Calculated properties

tungsten (110) surface with an ordered (2×1) oxygen adlayer in three-fold hollows at half-monolayer coverage, tricarbonyl(trimethylenemethane)ruthenium adsorbed on a full inhibitor layer of (dimethylamino)trimethylsilane (bound by SiMe3(NMe2) → SiC3H9* + C2H6N*; 1.2 per nm²), 1.70 nm² cell
functional: optB88-vdW//r2SCAN+rVV10
remark: not checked against measurements; the inhibitors move aside, over an unknown barrier
E_ads of the molecule (negative = bound): -0.44 eV

β-Si3N4(0001) with 6.0 OH and 6.0 NH per nm², carrying the product of O-H* + Ru(PhEt)(Et-chd) → O-Ru(PhEt)(Et-chd·H)*, H2 adsorbed, 1.50 nm² cell
functional: rev-vdW-DF2//r2SCAN+rVV10
remark: not checked against measurements; the slab has a lower form
E_ads of the molecule (negative = bound): -0.09 eV

amorphous SiO2 with 4.1 OH per nm², Si(NCO)4 adsorbed on a full inhibitor layer of (dimethylamino)trimethylsilane (bound by SiMe3(NMe2) + H* → SiC3H9* + C2H7N; 2.8 per nm²), 1.45 nm² cell
functional: optB88-vdW//r2SCAN+rVV10
remark: not checked against measurements; one patch of a glass that a learned potential made; the slab has a lower form
E_ads of the molecule (negative = bound): -0.97 eV

TiN(111), with a full layer of O in the places of the next N, and H on one O in three, (benzene)(1,3-cyclohexadiene)ruthenium adsorbed, 0.93 nm² cell
functional: RPBE//r2SCAN+rVV10
remark: not checked against measurements
E_ads of the molecule (negative = bound): 0.19 eV

bare c-TaN(100) (distorted), HfCl4 adsorbed on a full inhibitor layer of ethanol (bound by EtOH → C2H5O* + ½ H2; 7.8 per nm²), 1.54 nm² cell
functional: rev-vdW-DF2//r2SCAN+rVV10
remark: not checked against measurements; its electronic state is in doubt; the ideal slab's distortion is peculiar to this cell
E_ads of the molecule (negative = bound): -0.32 eV

amorphous HfO2 with 6.7 OH per nm², trimethylindium adsorbed on a full inhibitor layer of (dimethylamino)trimethylsilane (bound by SiMe3(NMe2) + H* → SiC3H9* + C2H7N; 2.5 per nm²), less one molecule per cell,, 1.19 nm² cell
functional: optB88-vdW//r2SCAN+rVV10
remark: not checked against measurements; one patch of a glass that a learned potential made
E_ads of the molecule (negative = bound): -1.21 eV

amorphous Si2N2O with 1.7 NH2, 3.4 OH and 3.4 NH per nm², tetrakis(dimethylamido)hafnium adsorbed on a full inhibitor layer of (dimethylamino)trimethylsilane (bound by SiMe3(NMe2) + H* → SiC3H9* + C2H7N; 2.5 per nm²), 1.18 nm² cell
functional: optB88-vdW//r2SCAN+rVV10
remark: not checked against measurements; one patch of a glass that a learned potential made; the slab has a lower form
E_ads of the molecule (negative = bound): -0.94 eV

bare Ru(0001) slab, bis(ethylcyclopentadienyl)ruthenium adsorbed on a full inhibitor layer of 1-hexene (bound by BuCHCH2 → C6H11* + ½ H2; 4.4 per nm²), less one molecule per cell,, 1.57 nm² cell
functional: rev-vdW-DF2//r2SCAN+rVV10
remark: not checked against measurements
E_ads of the molecule (negative = bound): -0.88 eV

wz-CoO(0001) with 5.7 bridging OH nm⁻², as a model of the native oxide on cobalt, Hf(NO3)4 adsorbed, 1.40 nm² cell
functional: r2SCAN+rVV10
remark: not checked against measurements; includes a rearrangement of the surface; the adsorbed molecule has a nearly broken bond
E_ads of the molecule (negative = bound): -2.87 eV

bare Co(0001) slab, dicarbonyl(cyclopentadienyl)cobalt adsorbed, 0.84 nm² cell
functional: optB88-vdW//r2SCAN+rVV10
remark: not checked against measurements
E_ads of the molecule (negative = bound): -2.44 eV

bare Cu(111), tricarbonyl(1,3-cyclohexadiene)ruthenium adsorbed on a full inhibitor layer of pyridine (bound by pyridine → C5H4N* + ½ H2; 4.7 per nm²), less one molecule per cell,, 1.48 nm² cell
functional: r2SCAN+rVV10
remark: not checked against measurements
E_ads of the molecule (negative = bound): -0.67 eV

a-MoO3 with 4.1 OH/nm² (Mo native oxide model), tricarbonyl(trimethylenemethane)ruthenium adsorbed on a full inhibitor layer of butylphosphonic acid (bound by BuPO3H2 + OH* → PC4H10O3* + H2O; 3.4 per nm²), 1.46 nm² cell
functional: HSE06-D3(BJ)//r2SCAN+rVV10
remark: not checked against measurements; one patch of a glass that a learned potential made
E_ads of the molecule (negative = bound): -0.52 eV

bare Pt(111) slab, tricarbonyl(trimethylenemethane)ruthenium adsorbed on a full inhibitor layer of pyridine (bound by pyridine → C5H4N* + ½ H2; 4.2 per nm²), 1.67 nm² cell
functional: r2SCAN+rVV10
remark: not checked against measurements
E_ads of the molecule (negative = bound): -0.51 eV

hydroxylated rutile SnO2(110), with 4.7 terminal OH and 4.7 bridging OH per nm², MoO2Cl2 adsorbed, 1.29 nm² cell
functional: optB88-vdW//r2SCAN+rVV10
remark: not checked against measurements; sensitive to the slab's thickness
E_ads of the molecule (negative = bound): -0.87 eV

model native oxide of W: a-WO3, 4.1 OH nm⁻², (2,4-dimethylpentadienyl)(ethylcyclopentadienyl)ruthenium adsorbed, 1.46 nm² cell
functional: HSE06-D3(BJ)//r2SCAN+rVV10
remark: not checked against measurements; one patch of a glass that a learned potential made
E_ads of the molecule (negative = bound): -1.19 eV

bare Mo(110), triisobutylaluminium adsorbed on a full inhibitor layer of butanethiol (bound by BuSH → C4H9S* + ½ H2; 5.9 per nm²), 1.54 nm² cell
functional: r2SCAN+rVV10
remark: not checked against measurements
E_ads of the molecule (negative = bound): -0.70 eV